Relaxed structures from a DFT study of interstitial F at the perfect screw dislocation in GaAs (F-43m)

They can include metastable forms and reference structures, such as a clean host or a free molecule. Learned potentials proposed many of the starting structures, and made any amorphous part.

The defect in the dipole's cell (As288FGa288, charge -1), relaxed in r2SCAN:
577
Lattice="21.2493 -19.6576 2.0034 20.655 19.6576 -2.0062 0 0 16.0337" pbc="T T T"
Ga 30.111 10.246 -0.961
As 13.841 9.338 -0.753
Ga 13.832 6.88 -0.688
As 27.779 9.473 -0.743
As 25.461 6.194 -0.562
Ga 16.152 10.174 -0.601
Ga 23.12 10.265 -0.562
As 16.151 12.632 -0.561
Ga 25.432 13.565 -0.58
As 18.505 6.12 -0.513
Ga 20.812 6.965 -0.491
As 20.808 9.421 -0.529
As 23.115 12.719 -0.498
Ga 18.46 13.473 -0.469
Ga 18.529 3.665 -0.374
As 18.435 15.927 -0.319
Ga 20.737 16.781 -0.284
Ga 40.727 0.4 0.032
As 20.647 19.229 -0.021
Ga 5.727 0.473 0.104
As 25.699 -3.656 0.388
Ga 14.127 -2.958 0.382
As 5.684 2.924 0.385
Ga 35.994 3.611 0.427
Ga 28.018 -2.835 0.477
As 33.672 2.742 0.587
Ga 7.989 3.755 0.629
As 11.857 -3.868 0.745
As 7.992 6.208 0.729
As 30.402 -6.944 0.837
Ga 11.82 -6.283 0.793
Ga 31.29 6.966 0.908
Ga 10.328 6.941 1.048
As 10.335 9.405 0.974
As 31.294 9.42 0.993
As 9.466 -6.961 1.14
Ga 32.707 -6.138 1.193
As 28.945 6.246 1.223
Ga 12.664 10.174 1.2
As 32.684 -3.64 1.29
As 12.728 2.782 1.305
Ga 28.913 3.821 1.302
Ga 26.617 10.297 1.302
As 15.016 6.087 1.361
As 17.323 9.378 1.421
As 24.297 9.462 1.427
As 26.622 12.753 1.377
Ga 14.98 13.45 1.427
Ga 7.054 -2.764 1.538
Ga 15.029 3.624 1.501
As 21.988 6.162 1.522
Ga 17.326 6.92 1.467
Ga 24.295 7.009 1.451
Ga 19.634 10.218 1.476
As 19.626 12.673 1.529
Ga 21.938 13.517 1.531
As 4.744 -3.636 1.599
Ga 35.025 -2.922 1.585
F 30.494 0.258 1.602
As 26.635 2.929 1.578
As 10.699 -0.563 1.656
As 19.712 2.851 1.667
Ga 22.005 3.707 1.657
As 21.904 15.968 1.689
As 34.864 -0.476 1.908
Ga 12.947 0.357 1.869
Ga 19.81 0.402 1.946
Ga 26.611 0.482 1.892
As 17.535 -0.46 1.984
As 24.356 -0.392 1.981
Ga 2.267 0.436 2.016
Ga 37.207 0.374 2.013
As 6.911 -0.328 2.053
As 20.01 -16.808 2.293
Ga 22.317 -15.957 2.307
As 22.204 -3.69 2.291
Ga 17.578 -2.909 2.268
Ga 24.501 -2.837 2.329
As 22.288 -13.501 2.445
As 19.93 -6.991 2.445
Ga 22.237 -6.146 2.448
As 15.285 -3.764 2.396
As 37.171 2.813 2.387
Ga 4.538 3.723 2.407
Ga 17.636 -12.744 2.492
Ga 24.602 -12.665 2.519
As 17.627 -10.289 2.546
As 24.595 -10.204 2.548
Ga 19.942 -9.447 2.494
Ga 15.291 -6.212 2.535
As 15.316 -13.586 2.595
As 26.909 -6.901 2.609
As 29.26 -3.626 2.628
Ga 26.907 -9.36 2.679
Ga 10.634 -2.886 2.675
As 9.173 3.061 2.685
Ga 32.504 3.651 2.738
Ga 12.973 -9.47 2.765
As 12.979 -7.028 2.786
Ga 29.242 -6.108 2.79
As 32.479 6.112 2.838
Ga 9.016 0.65 2.943
As 11.521 6.118 3.114
Ga 30.115 10.279 3.051
As 33.917 -7.027 3.19
Ga 8.297 -6.074 3.21
Ga 11.534 3.649 3.207
As 30.131 3.069 3.272
Ga 13.838 6.917 3.321
Ga 27.776 7.027 3.279
As 13.832 9.382 3.255
As 27.787 9.48 3.278
As 8.319 -3.609 3.39
Ga 31.553 -2.926 3.376
Ga 16.151 10.19 3.406
Ga 23.12 10.262 3.447
As 16.146 12.648 3.444
Ga 25.432 13.56 3.424
Ga 29.934 0.695 3.458
As 18.504 6.117 3.494
As 25.463 6.2 3.452
Ga 20.81 6.963 3.516
As 20.808 9.418 3.479
As 23.117 12.714 3.509
Ga 18.458 13.485 3.54
As 36.218 -3.75 3.568
As 16.228 2.813 3.563
Ga 18.526 3.66 3.634
Ga 25.466 3.751 3.582
Ga 38.523 -2.905 3.702
Ga 3.555 -2.833 3.664
As 23.173 2.893 3.685
As 18.432 15.94 3.69
Ga 20.739 16.791 3.728
As 14.035 -0.493 3.946
As 27.81 -0.374 3.923
Ga 16.316 0.371 3.92
As 38.45 -0.454 3.952
As 3.387 -0.395 3.991
As 20.953 -0.422 3.991
Ga 23.226 0.444 3.962
Ga 40.748 0.4 4.01
As 20.648 19.239 3.997
Ga 5.663 0.429 4.077
Ga 33.909 0.394 4.074
As 23.478 -16.772 4.29
Ga 18.834 -16.001 4.329
As 18.739 -3.726 4.294
Ga 21.033 -2.871 4.263
Ga 18.763 -6.18 4.441
As 25.682 -3.646 4.404
Ga 14.086 -2.929 4.374
As 5.72 2.903 4.386
As 18.806 -13.545 4.476
As 25.763 -13.476 4.529
Ga 21.122 -12.703 4.459
As 21.11 -10.246 4.501
Ga 23.424 -9.406 4.538
As 16.457 -7.022 4.532
As 23.411 -6.947 4.479
Ga 27.991 -2.823 4.491
As 31.705 -0.598 4.47
Ga 35.999 3.643 4.455
Ga 14.153 -12.75 4.645
Ga 16.463 -9.472 4.566
Ga 25.723 -6.109 4.572
As 33.688 2.799 4.646
Ga 28.072 -12.642 4.707
As 14.147 -10.301 4.724
As 28.072 -10.191 4.71
As 11.762 -3.647 4.731
Ga 8.015 3.823 4.682
Ga 11.777 -6.115 4.785
As 7.988 6.252 4.75
Ga 30.404 -9.433 4.934
As 30.413 -6.973 4.855
Ga 31.285 6.962 4.914
As 10.34 9.403 4.988
As 31.29 9.419 4.995
Ga 10.338 6.938 5.064
As 9.463 -6.92 5.157
Ga 32.765 -6.309 5.197
Ga 12.665 10.17 5.246
As 32.81 -3.889 5.286
As 12.729 2.744 5.3
As 28.957 6.196 5.251
Ga 26.608 10.315 5.309
Ga 9.098 0.469 5.435
Ga 28.931 3.748 5.381
As 15.015 6.079 5.36
As 17.323 9.379 5.423
As 24.295 9.463 5.436
As 26.617 12.766 5.39
Ga 7.073 -2.796 5.536
Ga 15.014 3.612 5.505
As 21.981 6.162 5.531
Ga 17.322 6.919 5.473
Ga 24.288 7.008 5.465
Ga 19.635 10.221 5.482
As 19.632 12.678 5.532
Ga 14.984 13.44 5.45
Ga 21.945 13.525 5.536
As 4.755 -3.651 5.602
Ga 35.081 -2.954 5.593
As 26.629 2.931 5.597
As 19.699 2.851 5.677
Ga 21.995 3.708 5.668
As 21.924 15.979 5.692
As 35.15 -0.502 5.939
Ga 12.802 0.279 5.887
Ga 19.759 0.399 5.943
Ga 26.681 0.493 5.906
As 17.481 -0.458 5.969
As 6.875 -0.379 6.004
As 24.401 -0.383 5.996
Ga 37.393 0.382 6.024
Ga 2.298 0.431 6.058
As 20.01 -16.81 6.298
Ga 22.318 -15.965 6.315
As 22.203 -3.684 6.306
Ga 17.549 -2.905 6.266
As 15.256 -3.752 6.39
Ga 24.499 -2.827 6.351
As 37.202 2.815 6.389
Ga 4.554 3.711 6.389
As 22.291 -13.509 6.454
Ga 17.639 -12.73 6.505
Ga 24.606 -12.673 6.531
Ga 19.942 -9.438 6.505
As 19.928 -6.983 6.457
Ga 15.276 -6.199 6.534
Ga 22.237 -6.141 6.46
As 15.322 -13.562 6.614
As 17.628 -10.276 6.558
As 24.592 -10.216 6.558
As 26.898 -6.934 6.616
As 29.228 -3.67 6.614
As 9.164 2.798 6.612
Ga 12.963 -9.451 6.746
Ga 26.909 -9.393 6.69
As 12.957 -7.001 6.743
Ga 29.22 -6.133 6.79
Ga 32.433 3.658 6.788
Ga 10.652 -2.817 6.861
As 10.748 -0.405 6.884
As 32.462 6.117 6.854
As 31.674 -0.625 6.991
As 11.506 6.06 7.118
Ga 30.108 10.27 7.056
Ga 8.288 -6.045 7.234
Ga 31.572 -3.057 7.189
Ga 11.465 3.573 7.167
As 33.918 -7.032 7.264
As 30.123 2.875 7.33
Ga 13.826 6.867 7.326
Ga 27.762 7.047 7.264
As 13.841 9.328 7.263
As 27.776 9.487 7.273
As 8.316 -3.59 7.433
Ga 16.15 10.169 7.416
Ga 25.437 13.578 7.438
As 18.498 6.117 7.503
As 25.459 6.193 7.458
Ga 20.805 6.964 7.526
As 20.806 9.421 7.488
Ga 23.119 10.27 7.455
As 16.154 12.628 7.455
As 23.118 12.725 7.519
Ga 18.463 13.473 7.547
As 36.223 -3.762 7.604
As 16.213 2.8 7.576
Ga 18.505 3.659 7.643
Ga 25.464 3.741 7.609
Ga 38.524 -2.91 7.723
Ga 3.583 -2.824 7.672
As 23.163 2.893 7.693
As 18.444 15.928 7.696
Ga 20.747 16.783 7.729
Ga 33.835 0.336 7.872
Ga 23.201 0.443 7.949
As 14.079 -0.499 7.973
As 38.467 -0.461 8.018
As 3.523 -0.379 8.005
As 20.917 -0.42 7.988
As 27.779 -0.391 7.968
Ga 16.331 0.35 7.956
Ga 40.75 0.4 8.043
As 20.677 19.233 7.987
Ga 5.857 0.462 8.146
As 23.487 -16.774 8.3
Ga 18.849 -15.988 8.339
As 18.715 -3.721 8.298
Ga 21.011 -2.869 8.267
Ga 29.98 0.565 8.323
Ga 18.748 -6.174 8.448
As 25.693 -3.659 8.41
Ga 14.082 -2.929 8.397
As 5.709 2.907 8.402
Ga 35.989 3.617 8.446
As 18.815 -13.537 8.482
As 25.774 -13.485 8.541
Ga 21.127 -12.699 8.465
As 21.112 -10.244 8.507
Ga 23.425 -9.408 8.546
As 16.439 -7.012 8.539
As 23.411 -6.951 8.487
Ga 28.002 -2.814 8.498
Ga 16.45 -9.464 8.575
Ga 25.722 -6.115 8.577
As 33.678 2.74 8.616
Ga 8.047 3.636 8.621
Ga 14.137 -12.735 8.656
Ga 28.087 -12.655 8.749
As 14.127 -10.277 8.725
As 28.08 -10.197 8.735
Ga 11.808 -6.198 8.802
As 11.807 -3.786 8.791
As 8.02 6.123 8.751
Ga 30.412 -9.429 8.946
As 30.407 -6.96 8.86
Ga 31.284 6.975 8.923
As 10.337 9.381 8.993
As 31.291 9.426 9.005
Ga 10.336 6.912 9.06
As 9.466 -6.938 9.158
Ga 32.719 -6.178 9.218
As 28.939 6.262 9.235
Ga 12.666 10.153 9.221
As 32.716 -3.695 9.316
As 12.684 2.719 9.315
Ga 28.944 3.841 9.307
Ga 26.603 10.292 9.319
As 15 6.063 9.377
As 17.316 9.367 9.438
As 24.287 9.456 9.443
As 26.607 12.741 9.397
Ga 14.982 13.439 9.446
Ga 14.978 3.59 9.512
As 21.977 6.156 9.539
Ga 17.309 6.905 9.483
Ga 24.284 7.004 9.468
Ga 19.627 10.212 9.492
As 19.622 12.668 9.547
Ga 21.933 13.516 9.546
As 4.774 -3.625 9.624
Ga 35.044 -2.935 9.601
Ga 7.095 -2.732 9.583
As 26.658 2.912 9.593
As 19.689 2.846 9.684
Ga 21.986 3.701 9.676
As 21.902 15.967 9.707
As 10.553 -0.684 9.881
As 34.924 -0.486 9.914
Ga 12.773 0.256 9.896
Ga 26.6 0.444 9.916
As 17.47 -0.46 10.016
As 24.335 -0.394 9.996
Ga 2.309 0.43 10.018
Ga 19.755 0.397 9.972
Ga 37.244 0.376 10.018
As 7.019 -0.303 10.156
As 20.02 -16.808 10.308
Ga 22.328 -15.959 10.324
As 22.192 -3.693 10.303
Ga 17.552 -2.907 10.29
Ga 24.486 -2.834 10.342
As 15.257 -3.751 10.414
As 37.181 2.816 10.396
Ga 4.559 3.715 10.423
As 22.293 -13.503 10.461
Ga 17.633 -12.74 10.508
Ga 24.609 -12.673 10.534
Ga 19.936 -9.444 10.509
As 19.922 -6.989 10.458
Ga 22.23 -6.146 10.462
As 15.314 -13.579 10.607
As 17.622 -10.284 10.559
As 24.598 -10.211 10.563
As 26.911 -6.911 10.623
Ga 15.275 -6.196 10.558
As 29.267 -3.633 10.63
Ga 26.912 -9.371 10.696
Ga 32.479 3.656 10.749
Ga 12.967 -9.454 10.776
As 12.962 -7.012 10.79
Ga 29.24 -6.109 10.801
As 9.179 2.966 10.762
As 32.479 6.115 10.849
Ga 10.643 -2.852 10.873
Ga 30.02 0.619 10.912
As 11.521 6.095 11.138
Ga 30.109 10.255 11.067
As 33.923 -7.051 11.216
Ga 8.279 -6.088 11.233
Ga 11.515 3.62 11.213
Ga 9.173 0.581 11.326
As 30.13 3.021 11.262
Ga 13.833 6.902 11.339
Ga 27.766 7.03 11.286
As 13.83 9.368 11.279
As 27.777 9.475 11.291
As 8.31 -3.642 11.445
Ga 31.572 -2.946 11.361
Ga 16.147 10.181 11.425
Ga 25.421 13.55 11.44
As 18.49 6.104 11.511
As 25.457 6.194 11.463
Ga 20.798 6.954 11.533
As 20.799 9.409 11.496
Ga 23.112 10.254 11.463
As 16.142 12.641 11.466
As 23.106 12.707 11.526
As 36.225 -3.761 11.588
As 16.194 2.789 11.58
Ga 25.468 3.743 11.572
Ga 18.453 13.48 11.558
Ga 38.527 -2.909 11.717
Ga 3.555 -2.834 11.674
As 23.17 2.892 11.695
Ga 18.498 3.645 11.652
As 18.424 15.936 11.71
Ga 20.729 16.788 11.742
As 27.913 -0.331 11.897
As 13.926 -0.507 12.034
As 38.462 -0.456 11.965
As 3.386 -0.396 12.018
As 20.941 -0.426 11.998
Ga 16.237 0.344 11.973
Ga 23.209 0.443 11.968
Ga 33.941 0.376 12.047
Ga 40.757 0.401 12.015
As 20.621 19.237 12.014
Ga 5.666 0.425 12.093
As 31.708 -0.58 12.244
As 23.496 -16.777 12.303
Ga 18.841 -15.997 12.341
As 18.736 -3.73 12.306
Ga 21.029 -2.874 12.276
As 25.69 -3.64 12.404
Ga 14.083 -2.934 12.42
As 5.716 2.899 12.421
As 18.809 -13.543 12.488
As 25.77 -13.484 12.544
Ga 21.123 -12.7 12.471
As 21.11 -10.243 12.513
Ga 23.425 -9.404 12.549
As 16.455 -7.023 12.544
As 23.413 -6.944 12.489
Ga 18.761 -6.181 12.457
Ga 27.987 -2.77 12.458
Ga 36.006 3.642 12.463
Ga 16.461 -9.473 12.581
Ga 25.725 -6.101 12.578
As 33.698 2.789 12.634
Ga 14.152 -12.749 12.656
Ga 28.089 -12.672 12.708
As 14.146 -10.302 12.73
As 28.079 -10.213 12.719
Ga 8.009 3.826 12.696
Ga 11.779 -6.194 12.836
As 11.788 -3.752 12.817
As 7.986 6.253 12.775
Ga 30.405 -9.44 12.945
As 30.41 -6.978 12.866
Ga 31.285 6.955 12.92
As 10.338 9.406 13.004
As 31.292 9.406 13.011
Ga 10.336 6.941 13.073
As 9.451 -6.953 13.172
Ga 32.762 -6.315 13.211
As 28.954 6.198 13.247
As 32.807 -3.896 13.291
Ga 28.929 3.752 13.323
Ga 12.663 10.175 13.263
Ga 26.601 10.294 13.325
As 12.701 2.72 13.358
As 15.004 6.061 13.383
As 17.318 9.369 13.443
As 26.601 12.742 13.406
Ga 7.053 -2.825 13.54
Ga 15.006 3.589 13.532
As 21.978 6.158 13.546
Ga 17.314 6.906 13.492
Ga 24.285 7 13.475
As 24.288 9.453 13.452
Ga 19.63 10.213 13.499
Ga 14.978 13.442 13.468
As 4.734 -3.659 13.625
Ga 35.076 -2.963 13.606
As 26.633 2.934 13.593
As 19.625 12.67 13.551
Ga 21.937 13.517 13.553
As 19.699 2.847 13.688
Ga 21.995 3.705 13.676
As 21.904 15.971 13.71
Ga 26.694 0.493 13.845
Ga 8.977 0.594 13.818
As 35.147 -0.507 13.943
As 17.5 -0.47 13.975
As 24.415 -0.383 13.984
Ga 19.772 0.397 13.956
Ga 37.392 0.378 14.035
As 6.784 -0.407 14.08
Ga 12.831 0.296 14.087
Ga 2.261 0.435 14.062
As 20.016 -16.81 14.309
Ga 22.323 -15.964 14.323
As 22.212 -3.685 14.316
Ga 17.569 -2.914 14.29
As 15.279 -3.771 14.409
Ga 24.509 -2.826 14.353
As 37.203 2.812 14.4
Ga 4.538 3.728 14.406
As 22.293 -13.507 14.465
Ga 17.642 -12.732 14.517
Ga 24.606 -12.668 14.539
Ga 19.945 -9.44 14.519
As 19.934 -6.985 14.469
Ga 22.243 -6.141 14.472
As 15.324 -13.563 14.624
As 17.631 -10.279 14.571
As 24.591 -10.211 14.568
As 26.898 -6.929 14.62
Ga 15.287 -6.219 14.556
As 29.215 -3.662 14.6
Ga 26.909 -9.389 14.69
As 9.147 2.909 14.714
Ga 12.974 -9.493 14.769
As 12.979 -7.055 14.775
Ga 29.218 -6.125 14.796
As 31.692 -0.615 14.766
Ga 32.484 3.668 14.761
Ga 10.62 -3.015 14.891
As 32.467 6.122 14.863
As 10.686 -0.582 15.105
As 11.505 6.093 15.143
Ga 8.274 -6.105 15.244
Ga 31.545 -3.034 15.162
Ga 11.479 3.623 15.211
As 33.91 -7.024 15.285
As 30.128 2.984 15.31
Ga 27.768 7.03 15.275
As 8.273 -3.653 15.444
As 36.21 -3.759 15.626
As 16.236 2.807 15.596
Ga 25.463 3.744 15.599
Ga 38.512 -2.91 15.742
Ga 3.554 -2.827 15.684
As 23.17 2.892 15.702
Ga 29.882 0.618 15.783
Ga 33.811 0.345 15.858
As 14.173 -0.515 16.022
As 38.441 -0.462 16.044
As 3.434 -0.383 16.027
As 20.951 -0.422 15.993
As 27.735 -0.408 15.962
Ga 16.414 0.368 15.966
Ga 23.234 0.442 15.951
As 23.476 -16.769 16.316
As 18.739 -3.728 16.315
Ga 21.032 -2.87 16.283
Ga 18.85 -15.989 16.351
As 18.816 -13.538 16.496
Ga 21.128 -12.699 16.479
As 21.114 -10.244 16.522
As 23.414 -6.948 16.502
Ga 18.763 -6.181 16.465
As 25.764 -13.47 16.554
Ga 16.46 -9.476 16.592
Ga 23.427 -9.405 16.56
As 16.456 -7.025 16.556
Ga 25.727 -6.115 16.589
Ga 14.148 -12.746 16.673
Ga 28.068 -12.617 16.75
As 28.073 -10.168 16.742
As 14.139 -10.295 16.751
Ga 30.41 -9.414 16.958
